Calculated properties

TiNi₆Sb (P4/mmm, tetragonal) by MACE-MPA-0 (machine-learned potential) => bulk modulus 172 GPa
MgSn₃O₄ (I4mm, tetragonal) by SevenNet-0+D3(BJ) (machine-learned potential) => bulk modulus 34 GPa